DFT results

Formula	Space group	Case	Method	Result
monoclinic SiO₂	Cc	under uniaxial strain of -1.2% in the [010] direction	PBEsol	E_strain 0.488 meV atom⁻¹; uniaxial stress σ (positive in tension) -0.532 GPa
tetragonal Li₂PtF₆	P4₂/mnm	+1% biaxial strain parallel to (001)	PET-OMAD-S (machine-learned potential)	E_strain 0.667 meV atom⁻¹; average in-plane stress (σ_xx + σ_yy)/2 (tensile > 0) 0.950 GPa
monoclinic BaPbSn₂S₄	C2/m	+0.5% biaxial strain parallel to (010)	MACE-MPA-0 (machine-learned potential)	E_strain 0.250 meV atom⁻¹; average in-plane stress (σ_xx + σ_yy)/2 (tensile > 0) 0.284 GPa
monoclinic GeSi₂O₆	C2	-0.5% biaxial strain parallel to (001)	PBEsol	E_strain 0.307 meV atom⁻¹; average in-plane stress (σ_xx + σ_yy)/2 (tensile > 0) -0.377 GPa